[r2SCAN] Ga3B2P5 (R3m, rhombohedral) (remark: without LO-TO splitting): highest zone-center phonon = 759 cm⁻¹
[r2SCAN] Ti6Al2P (P-62m): formation energy = -0.62 eV per atom
[PBEsol] Fe7NiN2 (I4/mmm, tetragonal) (remark: doubtful: two programs disagree under PBEsol): volume = 10.2 Å³ per atom
[vdW-DF-cx] AgI3 (R-3m, rhombohedral) (remark: doubtful: it relaxed to a cell whose proportions differ from the given one's by over 8%): formation energy = -0.60 eV per atom